Calculations on Mg on the Hf site next to a missing O atom in ordered Hf$_{0.5}$Zr$_{0.5}$O$_2$ (Pc) (O site, 2 Hf + 1 Zr neighbours at a mean 2.11 Å, net moment 1 μB at charge -1 and 0 μB at charge -2, metastable form at charge -2) with DD-r2SCAN (remark: such barriers missed their lab check, and real ones can be far lower) yield a classical barrier for electron capture at charge state -1 (configuration-coordinate diagram) of 0.02 eV and an electron capture barrier from Marcus theory (initial charge state -1) of 0.01 eV.
Calculations on C on the O site next to Li at an interstitial site in m-hafnium(IV) oxide (charge 0, spin 1/2, on the O site with 4 Hf at a mean 2.20 Å, about C1 symmetry, nucleus: Hf with 6 O at 2.03 to 2.25 Å and 1 C at 2.31 Å, 2.31 Å from the atom with the most spin) with DD-PBE0 on HSE06 geometries (remark: the isotropic part lacks core polarization) yield a Hf-177 isotropic HFCC of 125 MHz and a ¹⁷⁷Hf anisotropic hyperfine parameter b (A∥ = a + 2b) of 17.8 MHz.
Calculations on an ordered monolayer of the thiol C12H26S (R-SH → RS* + ½ H2, R = dodecyl) on pristine Co(0001) (molecular coverage 4.76 nm⁻², 1 per periodic cell) with optB88-vdW on rev-vdW-DF2 geometries (remark: this kind of calculation missed its lab check; such changes were mostly too negative; noisy by about 0.05 eV) yield a work function change upon coating of -1.88 eV.
Calculations on the product complex of the gas-phase protolysis Co(Me-amd)2 + HCOOH → Co(Me-amd)(HCOO) + HMe-amd (quartet; HMe-amd: N,N'-dimethylacetamidine, Me-amd: N,N'-dimethylacetamidinate) with ωB97X-D3(BJ) yield a H–N distance (bond formed in the reaction) of 1.02 Å and a Mayer bond order for the hydrogen–nitrogen bond established in the course of the reaction of 0.94.